Computed values

According to PBEsol ΔSCF on r2SCAN geometries, the V(O)–Hᵢ complex in anatase TiO₂ (space group I4₁/amd) (charge +1, atom: Ti with 6 O at 1.91 to 2.02 Å, 4.3 Å from the defect) (remark: such values missed their lab check, which had only other elements; the H fills the vacancy) has a core-level Ti 2p binding-energy shift (relative to the perfect crystal) of 0.16 eV.